DFT results

Formula	Space group	Case	Method	Remark	Result
CuAl	C2/m	Ti on Al's site, the 4i Al site whose nearest neighbor is Cu at 2.50 Å, cell with β = 125°	RPBE	not checked against measurements	relative formation energy of Ti (most stable site = 0) under extreme Cu-rich conditions, at which a native defect forms at no energy cost 0.18 eV; relative formation energy of Ti (most stable site = 0) under extreme Al-rich conditions, at which a native defect forms at no energy cost 0.70 eV; defect formation energy relative to the lowest-energy Ti site, with chemical potentials halfway between their extremes 0.30 eV
tetragonal P42/nmc HfO2 co-doped with Al on 3.12% of cation sites and F on 1.56% of anion sites	-	cell and ions relaxed to zero stress, single Hf31AlO63F SQS cell	r2SCAN+rVV10	not checked against measurements; the tetragonal cell is distorted, and is tetragonal only on average; the atoms moved further after the cell was relaxed, which leaves some stress	bulk modulus (Voigt–Reuss–Hill average) 206 GPa; modulus of rigidity (Hill average) 76 GPa
non-crystalline SiO2 carrying 4.1 Si-CH3 terminations per nm² of surface	-	O atom (in CO2; bonded to C, and to Si of the surface) of reacted CO2 (turned into C2H3O2 (with CH3 from the slab, on Si)), 0.69 nm⁻² coverage	r2SCAN+rVV10	one small patch, and a learned potential made the glass; other products may be lower	bonded O–C distance 1.37 angstrom; O–Si(surf) bond length 1.65 angstrom; vertical distance above the highest heavy atom of the adsorbate-free surface -1.5 angstrom
gaseous PtCl4	-	name: platinum tetrachloride	PBE0-D3(BJ)//ωB97X-D3(BJ)	the singlet is spin-contaminated, so the true gap is probably about twice this	triplet-to-singlet electronic energy change 0.09 eV
dipolar dissociation (DD) channel e⁻ + SiBrI3 → Br⁻ + [SiI3]⁺ + e⁻ (gas phase)	-	-	PBE0-D3(BJ)//ωB97X-D3(BJ)	not checked against measurements	thermochemical threshold at 0 K 7.53 eV
AbA-BcB-AbA-stacked 3-layer WSe2	-	stacking listed bottom to top, anions in uppercase, symmetric dual-gate doping, electronic temperature 300 K, fixed atomic positions	rev-vdW-DF2	not checked against measurements	share of the doped holes in layer 1 from the bottom at p_2D = 0.3×10¹³ cm⁻² 0.20; share of the doped holes in layer 2 from the bottom at p_2D = 0.3×10¹³ cm⁻² 0.61; share of the doped holes in layer 3 from the bottom at p_2D = 0.3×10¹³ cm⁻² 0.20; fraction of the added charge held by layer 1 from the bottom with the stack doped to 0.3×10¹³ electrons per cm² 0.30; fraction of the added charge held by layer 2 from the bottom with the stack doped to 0.3×10¹³ electrons per cm² 0.40; fraction of the added charge held by layer 3 from the bottom with the stack doped to 0.3×10¹³ electrons per cm² 0.30
4H-SiC	-	Sn replacing C, 4H, hex. C lattice site, uncharged, 1E+20 defects/cc	PBEsol (partly with r2SCAN force constants) + T-matrix and Boltzmann transport	the same calculation in r2SCAN missed its lab check; from a small supercell, whose images affect the defect strongly	average defect scattering rate of 2 THz phonons from the force-constant difference alone 0.16 ns⁻¹; average defect scattering rate of 3 THz phonons from the force-constant difference alone 0.85 ns⁻¹; average defect scattering rate of 4 THz phonons from the force-constant difference alone 3.1 ns⁻¹; average defect scattering rate of 6 THz phonons from the force-constant difference alone 42 ns⁻¹; average defect scattering rate of 8 THz phonons from the force-constant difference alone 170 ns⁻¹; average defect scattering rate of 12 THz phonons from the force-constant difference alone 99 ns⁻¹
monoclinic ZrO2	P21/c	interstitial F next to interstitial H, charge -1, spin 1/2, about C1 symmetry, nucleus: Zr with 7 O at 2.05 to 2.28 Å, 5.74 Å from the atom with the most spin	DD-PBE0 on HSE06 geometries	hardly checked against measurements for such a metal; this charge is never the stable one; the orbital term is left out, and may be large; the isotropic part lacks core polarization	b(⁹¹Zr) (axial hf coupling, A∥ = a + 2b) 0.33 MHz
the gas-phase dissociative ionization e⁻ + SnH(SiH3) → Sn(SiH3)⁺ + H + 2 e⁻	-	-	CCSD(T)//ωB97X-D3(BJ)	not checked against measurements	thermochemical threshold at 0 K 9.70 eV
ZnO (P63mc) with Se on 1.39% of the O sites (5.9×10²⁰ cm⁻³)	-	periodic array of neutral dopants, at the undoped r2SCAN lattice, no spin-orbit coupling	TASK on r2SCAN geometries	not checked against measurements	doped-to-undoped conduction band velocity ratio at the filling level for one electron per dopant, corrected for supercell band folding 1.01; Bloch character of the unfolded conduction band at the filling level for one electron per dopant atom 98 %; Se character of the conduction band at the Fermi level corresponding to one electron per dopant 0.9 %; replaced-atom character of the undoped conduction band at the energy corresponding to a filling of one electron per dopant 0.7 %
zincblende GaAs	F-43m	gallium–arsenic divacancy, spin-1/2 center with charge +1, near-Cs symmetry	r2SCAN on HSE06 geometries	sensitive to the k-mesh	combined contribution of all arsenic atoms to the net spin magnetisation 0.86 electrons; combined contribution of all gallium atoms to the net spin magnetisation 0.14 electrons
gas-phase dissociation GaMe2(nPr)⁻ → GaMe(nPr) + CH3⁻	-	-	ωB97M-V//ωB97X-D3(BJ)	not checked against measurements; the ion is at best metastable	energy change on dissociation at 0 K 3.05 eV